DFT results

Er on Ga's site in zinc-blende GaP (F-43m) was studied in DD-RSH-CAM, where its distance from the Er atom to its nearest neighbour, P (charge 0) equals 2.57 Å and its displacement of the Er atom from the lattice site (charge 0) equals 0.21 Å.
Erbium substituting for aluminum in InAl3P4 (P-43m) (ordered phase of the alloy) was studied in DFT-HSE06, where its distance from the Er atom to its nearest neighbour, P (charge 0) equals 2.65 Å and its displacement of the Er atom from the lattice site (charge 0) equals 0.02 Å.